Calculations on Zn_Sn in rutile SnO2 (P4_2/mnm) (charge -1, spin 1/2, about Cs symmetry, nucleus: Sn with 6 O at 2.06 to 2.07 Å, 4.8 Å from the atom with the most spin, mean of 2 alike) with r²SCAN on HSE06 geometries (remark: the isotropic part lacks core polarization) yield an isotropic ¹¹⁹Sn hyperfine coupling constant A_iso of 22.1 MHz and an anisotropic ¹¹⁹Sn hyperfine coupling constant b (A∥ = a + 2b) of -0.52 MHz.